Simulation summary

| Compound | System | Functional | Remark | N-N bond length [Å] | Highest harmonic wavenumber of the defect's atoms, with the host held [cm-1] | Mean Bader charge of that N [e] |
|---|---|---|---|---|---|---|
| intact N2 molecule in the interstitial space of amorphous In–Ga–Zn oxide (In/Ga/Zn = 1/3/2) | defect charge 0, in molecular form as N2, without metal–nitrogen bonding | DFT (r2SCAN) | a learned potential made the glass | 1.095 | 2375 | -0.05 |
| interstitial N2 in amorphous In-Zn-O (In:Zn = 1:5) | charge 0, as an N2 molecule, with N bonded to Zn at 2.26 Å, and N bonded to Zn at 2.44 Å | DFT (r2SCAN) | a learned potential made the glass | 1.096 | 2351 | -0.07 |